Simulation summary

At the r2SCAN molecular dynamics level, the recoil ejection of CuI from the surface of initially bare Cu(111), then modified (added I: 1.5 per nm²) (kick along the outward normal to the group CuI as a whole with ligands that it shared with its neighbours, which has 9 Cu-Cu and 2 I-Cu bonds to the surface and whose Cu lies 2.22 Å below the highest atom, 0.66 nm² cell at 0 K) (remark: not checked against measurements) shows an est. post-escape outward K.E. of CuI (recoil energy 5.343 eV) of 0.11 eV and an est. post-escape outward K.E. of CuI (recoil energy 7.077 eV) of 2.02 eV.